Simulation summary

dissociative electron capture by gaseous TeH(SiH3) to give Te(SiH3) + H⁻ was studied in PBE0-D3(BJ)//ωB97X-D3(BJ) (remark: not checked against measurements), where its thermochemical threshold energy at 0 K equals 2.07 eV.

Within r²SCAN-D4//ωB97X-D3(BJ), ion-pair production in the gas phase (e + Te(CF3)Cl → CF3⁺ + TeCl⁻ + e) (remark: not checked against measurements) is found to have a thermochemical threshold energy at 0 K of 8.81 eV.

the gas-phase dissociative electron attachment e⁻ + TeH(tBu) → Te(tBu) + H⁻ was studied in ωB97M-V//ωB97X-D3(BJ) (remark: not checked against measurements), where its thermochemical threshold energy at 0 K equals 1.94 eV.

Within ωB97M-V//ωB97X-D3(BJ), dissociative electron ionisation of an isolated GeH2(PH3) molecule into GeH(PH3)⁺, atomic hydrogen and 2 outgoing electrons (remark: not checked against measurements) is found to have a thermochemical threshold energy at 0 K of 9.60 eV.

Within PBE0-D3(BJ)//ωB97X-D3(BJ), dissociative electron ionisation of an isolated H2CS molecule into CH2⁺, atomic sulfur and 2 outgoing electrons (remark: not checked against measurements) is found to have a thermochemical threshold energy at 0 K of 15.95 eV.

the gas-phase dissociative electron attachment e⁻ + Si(NH2)(OMe) → Si(OMe)⁻ + NH2 was studied in CCSD(T)//ωB97X-D3(BJ) (remark: not checked against measurements), where its thermochemical threshold energy at 0 K equals 3.98 eV.

the gas-phase dissociative ionization e⁻ + ZnH(NHtBu) → ZnH + NHtBu⁺ (rearranged) + 2 e⁻ was studied in r²SCAN-D4//ωB97X-D3(BJ) (remark: not checked against measurements), where its thermochemical threshold energy at 0 K equals 8.21 eV.

the gas-phase dissociative ionization e⁻ + SiH3(SiMe3) → SiH3 + SiMe3⁺ + 2 e⁻ was studied in ωB97M-V//ωB97X-D3(BJ) (remark: not checked against measurements), where its thermochemical threshold energy at 0 K equals 9.46 eV.